Simulation summary

tetragonal Co2NiCu3As3 in P4/nmm, No. 129 was studied in r2SCAN+rVV10, where its V/N equals 12.9 Å^3/atom. orthorhombic Ti3Ag2Ge3 in Pmmn, No. 59 was studied in r2SCAN meta-GGA, where its V/N equals 16.6 Å^3/atom. trigonal FeScGaIrO6 in P31m, No. 157 was studied in r2SCAN meta-GGA, where its V/N equals 10.9 Å^3/atom. BiGeS4 in P-1 was studied in r2SCAN+rVV10, where its V/N equals 26.4 Å^3/atom.